Calculated properties

With r2SCAN+rVV10, we obtain for Cd$_{\mathrm{Ni}}$ in Ni$_{3}$Si (trinickel silicide) (Pm$\bar{3}$m, #221) (1 out of 24) a density of states within about 0.4 eV of the Fermi energy of 0.484 states/eV per atom. Calculations on Zn$_{\mathrm{Ni}}$ (next to 2 Si and 6 V) in Co1 Ni2 Si4 V2 (P3m1, #156) (1 out of 8) with PBEsol yield a density of states within about 0.4 eV of the Fermi energy of 0.674 states/eV per atom, a total spin magnetic moment of the cell of 0.000 Bohr magnetons and a largest atomic spin magnetic moment of 0.000 Bohr magnetons.